First-principles data

With r2SCAN meta-GGA, we obtain for Cu3Ti-type Cu3Sn(010) surface (terminated by 2 Cu, with CuSn beneath) a work function of 4.51 eV.
Calculations on Li incorporated on the Zn sublattice in trirutile zinc tantalate (in the growth environment that most promotes this defect) with r2SCAN with HSE06 band edges (remark: further charges may be stable) yield a formation energy with Fermi level in mid gap of 0.11 eV.
With r2SCAN with HSE06 band edges, we obtain for N incorporated on the O sublattice in Ga4TiO8 (space group C2/m, #12) (site multiplicity 4, Wyckoff letter i, coordinates 0.35, 0, 0.54) a zero phonon line (electron capture at charge 0) of 2.66 eV, a relaxation energy (electron capture at charge 0) of 1.12 eV, a mean phonon energy (electron capture at charge 0) of 58 meV, a lower bound on the Huang Rhys factor (electron capture at charge 0) of 19.3, a classical barrier to nonradiative capture (electron capture at charge 0) of 0.52 eV and an emission peak if radiative (electron capture at charge 0) of 1.53 eV.
Calculations on a Ge-on-Y antisite defect in pyrochlore yttrium pyrogermanate (space group Fd-3m, #227) with r2SCAN with HSE06 band edges yield a transition level above valence band (+1/-1) of 3.38 eV and a transition level below conduction band (+1/-1) of 1.81 eV.
Calculations on interstitial H in BiScTe3 (space group R3m) (in the growth that favours it most) with r2SCAN+rVV10 with HSE06 band edges yield a formation energy with Fermi level in mid gap of 1.85 eV.
With r2SCAN with HSE06 band edges, we obtain for a Mo monovacancy in majindeite (Mg2Mo3O8) a zero phonon line (hole capture at charge -1) of 1.72 eV, a relaxation energy (hole capture at charge -1) of 0.60 eV, a mean phonon energy (hole capture at charge -1) of 56 meV, a lower bound on the Huang Rhys factor (hole capture at charge -1) of 10.7, a classical barrier to nonradiative capture (hole capture at charge -1) of 0.53 eV and an emission peak if radiative (hole capture at charge -1) of 1.12 eV.
Calculations on AgCu2MnSe4(110) surface (space group I-42m, #121) (terminated by a half-occupied layer of Cu, with Se beneath) with r2SCAN meta-GGA yield a moment within spheres of topmost atoms (Mn) of 3.31 μB.
Calculations on Cu4SnP10(02-21) surface (space group R3m, #160) (terminated by a half-occupied layer of P, with Sn, 3 P and CuP3 beneath) with r2SCAN meta-GGA yield a work function of 5.08 eV.
With DD-RSH-CAM, we obtain for O vacancy in LaB3O6 (space group C2/c) (site 8f at 0.11 0.11 0.72) (remark: further charges may be stable) a transition level above valence band (+2/0) of 5.50 eV and a transition level below conduction band (+2/0) of 4.13 eV.
With HSE06 hybrid DFT, we obtain for Sc on Zr's site next to Ti on Zr's site in monoclinic ZrO2 (space group P21/c) a net spin moment (charge 0) of 1 μB, a net spin moment (charge -1) of 0 μB and a net spin moment (charge -2) of 1 μB.
Calculations on Li incorporated on the Ga sublattice complexed with Zn incorporated on the Ga sublattice in wurtzite gallium(III) nitride (space group P63mc, #186) with r2SCAN meta-GGA yield a lowest energy found relative to the nearest pair (charge -3, 4.5 Å apart) of -0.39 eV.
Calculations on Si on P's site in marcasite-type FeP2 (space group Pnnm) with r2SCAN with HSE06 band edges yield a zero phonon line (electron capture at charge 0) of 0.88 eV, a relaxation energy (electron capture at charge 0) of 0.14 eV, a mean phonon energy (electron capture at charge 0) of 52 meV, a lower bound on the Huang Rhys factor (electron capture at charge 0) of 2.7, a classical barrier to nonradiative capture (electron capture at charge 0) of 0.96 eV and an emission peak if radiative (electron capture at charge 0) of 0.74 eV.
Calculations on Yb2MnS4 thiospinel(100) surface (terminated by a half-occupied layer of Mn, with Yb2S4 beneath) with r2SCAN meta-GGA yield a mean surface energy of 0.61 J/m² and a mean tensile surface stress averaged over directions of 1.6 N/m.
With r2SCAN meta-GGA, we obtain for TiVP(100) surface (space group Pnma, #62) (terminated by a half-occupied layer of P, with V beneath) a tensile surface stress averaged over directions of 2.7 N/m.
With r2SCAN with HSE06 band edges, we obtain for a Be self-interstitial in HgBeS2 (space group I-42d, #122) (in the growth environment that most promotes this defect) a formation energy with Fermi level at valence band top (charge +2) of -0.30 eV and a formation energy with Fermi level at valence band top (charge 0) of 4.00 eV.
Calculations on Pb incorporated on the Bi sublattice in rhombohedral bismuth(III) selenide (space group R-3m, #166) (in the growth environment that most promotes this defect) with r2SCAN+rVV10 with HSE06 band edges yield a formation energy with Fermi level at valence band top (charge 0) of 0.61 eV and a formation energy with Fermi level at valence band top (charge -1) of 0.61 eV.
Calculations on a Se monovacancy in La2CuGaSe5 (space group Cmc21, #36) (Wyck. 4a, frac. coords. 0 0.31 0.34, most defect-favoring growth limit) with r2SCAN+rVV10 with HSE06 band edges yield a formation energy with Fermi level in mid gap of 1.38 eV.
With r2SCAN meta-GGA, we obtain for N diffusing interstitially in yttrium oxyfluoride (rhombohedral, triply negative) (remark: In r2SCAN a form with the displaced host atom further from the guest, or the host further rearranged, lies up to 0.5 eV below the lowest compact form; In r2SCAN the search met a form with two or more host atoms on other elements' sites, 1.3 eV under the path's top; this method missed its lab check) a migration barrier (within the (0 0 1) plane) of 2.26 eV.
Calculations on S incorporated on the O sublattice in bismuth selenite (space group P21/c, #14) (reduced coordinates (0.06, 0.05, 0.43), position 4e) with r2SCAN with HSE06 band edges (remark: further charges may be stable) yield a transition level above valence band (+4/0) of 1.47 eV and a transition level below conduction band (+4/0) of 3.31 eV.
With r2SCAN meta-GGA, we obtain for a configurationally random alloy of Cu1.5Ni1.5Pt (space group Pm-3m, #221) an energy of formation of -0.09 eV per atom.
With r2SCAN with HSE06 band edges, we obtain for a B monovacancy in BaBi2B4O10 (space group P21/c, #14) (Wyckoff 4e, fractional coordinates (0.2, 0.13, 0.66), defect formation energy minimized over allowed chemical potentials) (remark: further charges may be stable) a formation energy with Fermi level at valence band top (charge +3) of 2.29 eV, a formation energy with Fermi level at valence band top (charge +2) of 2.52 eV, a formation energy with Fermi level at valence band top (charge +1) of 3.13 eV, a formation energy with Fermi level at valence band top (charge 0) of 4.34 eV, a formation energy with Fermi level at valence band top (charge -1) of 5.40 eV and a formation energy with Fermi level at valence band top (charge -2) of 7.65 eV.
Calculations on a random alloy of CuGaTe0.208S1.792 (space group I-42d) with r2SCAN+rVV10 yield a volume of 19.2 Å³ per atom.
Calculations on Mn incorporated on the Zr sublattice in Ba2Zr7O16 (space group R-3, #148) (on the 3a site, fractional coordinates 0, 0, 0) with r2SCAN with HSE06 band edges yield an emission width at 300 K (hole capture at charge -1) of 0.71 eV.
Calculations on F incorporated on the O sublattice complexed with a Sn monovacancy in α-stannous oxide with HSE06 hybrid DFT yield a binding energy (positive if they attract) (Fermi level at the valence band's top) of 0.85 eV, a binding energy (positive if they attract) (Fermi level at mid-gap) of 0.85 eV, a binding energy (positive if they attract) (Fermi level at the conduction band's bottom) of 0.85 eV and a binding energy (positive if they attract) (between neutral defects) of 1.46 eV.
With r2SCAN with HSE06 band edges, we obtain for a Ga monovacancy in Ag2CdZn3Ga2S8 (space group P1, #1) (on the 1a site, fractional coordinates 0.49, 0.34, 1.0) a transition level above valence band (+2/+1) of 0.36 eV, a transition level below conduction band (+2/+1) of 2.30 eV, a transition level above valence band (+1/0) of 0.91 eV, a transition level below conduction band (+1/0) of 1.76 eV, a transition level above valence band (0/-1) of 1.06 eV and a transition level below conduction band (0/-1) of 1.60 eV.
Calculations on Hf incorporated on the Sc sublattice in scandium sesquisulfide (space group C2/m, #12) (4g site at (0, 0.33, 0)) with HSE06 hybrid DFT yield a transition level above valence band (+1/0) of 1.90 eV and a transition level below conduction band (+1/0) of 0.01 eV.
Calculations on Mn3PdO8 (space group R-3m, #166) with r2SCAN+U+rVV10 yield an exfoliation energy of 22.4 meV/Å², an exfoliation energy of 55 meV/atom, a layer ionisation energy of 8.55 eV and a layer electron affinity of 6.37 eV.
With r2SCAN meta-GGA, we obtain for Ti5GaSb2(100) surface (space group I4/mcm, #140) (Ti-terminated, with Sb beneath) a tensile surface stress averaged over directions of 1.5 N/m.
Calculations on Li incorporated on the Zn sublattice in CdZn4Te4Se (space group Imm2, #44) (defect at 4d (0, 0.4, 0.03), synthesis conditions under which it forms most readily) with r2SCAN+rVV10 with HSE06 band edges yield a formation energy with Fermi level at valence band top (charge 0) of 0.99 eV and a formation energy with Fermi level at valence band top (charge -1) of 1.03 eV.
Calculations on the (10-10) surface of Ta6CN2 (space group P-31m) (ending in Ta2N over Ta2C) with r2SCAN meta-GGA yield a tensile surface stress averaged over directions of 0.5 N/m.
With r2SCAN with HSE06 band edges, we obtain for Ga on Ge's site in KGeO(PO4) (space group Pna21) (site 4a at 0.13 0.5 0.56) a transition level above valence band (+1/0) of 1.03 eV, a transition level below conduction band (+1/0) of 4.61 eV, a transition level above valence band (0/-1) of 1.50 eV and a transition level below conduction band (0/-1) of 4.14 eV.
Calculations on the (101) surface of HoFe2Ge2 (space group I4/mmm) (ending in half a plane of Ho over Fe) with r2SCAN meta-GGA (remark: 4f moments left out) yield a moment within spheres of topmost atoms (Fe) of 2.61 μB.